1T-SnSe2 (P-3m1, no. 164), +2% axial strain along [1-100] at fixed cross-section by rev-vdW-DF2 -> elastic strain energy 3.093 meV per atom, longitudinal stress in uniaxial tension (+) or compression (−) 1.804 GPa
Ge2TiSnO6 (P4mm, no. 99) by PBE -> CBM effective mass 0.48 m₀
Hf2ZrSnO8 (Amm2, no. 38) by PBE -> mass density 8.348 g/cm³, mean nearest-neighbour distance 2.053 Å, cell length a 3.581 Å, lattice parameter b 7.249 Å, length of lattice vector c 10.65 Å, average nearest-neighbor distance at the 8-coordinate Sn site 2.269 Å
rock-salt TlCl (Fm-3m) by PBEsol -> G_H 7.61 GPa, polycrystalline Young's modulus (Hill) 20.61 GPa, energy relative to the CsCl-type phase -1.06 meV per atom, isotropic Poisson ratio (VRH) 0.354; vs measured: TlCl (CsCl type, Pm-3m): shear modulus = 9.24 GPa (300 K, Hill average from single-crystal constants, ultrasonic pulse); TlCl (Pm-3m): Young's modulus = 24 GPa, Poisson's ratio = 0.33
LaPdGa3 (I-4m2, no. 119) by PET-MAD-S 1.6 (machine-learned potential) -> volume per atom 19.4 Å³ per atom
Ga3Al3N2P4 (Cm, no. 8), +1.6% (010) biaxial strain, out-of-plane dimension fixed by LDA -> average in-plane stress (tensile positive) 3.985 GPa
Ni2InSb (P2_1, no. 4) by MACE-MPA-0 (machine-learned potential) -> volume per atom 16.8 Å³ per atom
Sn3GeSi2N8 (Pm, no. 6), biaxial ε_∥ = +1.5%, (100) plane by LDA (remark: doubtful) -> hole eff. mass (directional harmonic avg.) 1.774 m₀
RuNiGeSi (Pm) by SevenNet-0 (machine-learned potential) (remark: without LO-TO splitting) -> top zone-centre optical mode 342 cm⁻¹
LiScCoH5 (P4/nmm, no. 129) by PBE -> B_0 50 GPa
Ta5Nb2Ru7 (P4/mmm, no. 123) by MACE-MPA-0 (machine-learned potential) -> c44 42.10 GPa
NbMo2 (P-3m1, no. 164) by MACE-MPA-0 (machine-learned potential) -> c44 129.3 GPa, isotropic Poisson ratio (VRH) 0.351, polycrystalline longitudinal sound velocity 6.500 km/s, v_t (polycrystal) 3.117 km/s, Debye temperature from elastic constants 410.2 K